Computed values

| formula | symmetry | case | method | result |
|---|---|---|---|---|
| Sc<sub>3</sub>Sb<sub>2</sub>Se | No. 71 | - | r2SCAN meta-GGA | mean imaginary relative permittivity ε″ due to interband transitions in the 800–2500 nm range 6.9; mean absorption cross section per unit volume of a small sphere in water at wavelengths from 700 to 1350 nm 7.7 μm² per μm³; mean absorption cross section per unit volume of a small sphere in water at wavelengths from 400 to 700 nm 13.2 μm² per μm³ |
| bismuth ruthenium oxide pyrochlore | - | wavelength: 633, thickness: 10 | PBEsol, for the best-conducting or the mean polarisation | lowest plasmon energy ħω_p (highest-conductivity or averaged polarization) 1.98 eV |
| BeHgTe2 | I-42d | - | Boltzmann equation in the hybrid HSE06 | coherence (tunnelling) conductivity normalised to total κ<sub>L</sub> at room temperature (HSE06 + BTE) 3.00 %; max-to-min anisotropy ratio of the phonon thermal conductivity at room temperature from HSE06 BTE calculations 1.09; lattice contribution to the thermal conductivity at room temperature, minimized over direction (Boltzmann equation, HSE06 hybrid functional) 2.19 W/m-K; average phonon linewidth as a percentage of frequency at room temperature from a BTE calculation at the HSE06 level 1.90 %; Tr(κ<sub>ph</sub>)/3 at room temperature at the HSE06 level 2.31 W/m-K |
| ordered Mg<sub>0.25</sub>Cd<sub>0.75</sub>Se | No. 215 | - | HSE06 hybrid DFT | calculated smallest direct band-gap energy E<sub>g</sub>,dir 1.98 eV; volumetric mass density 4.98 g/cm3; energy relative to the most stable decomposition products 3 meV per atom |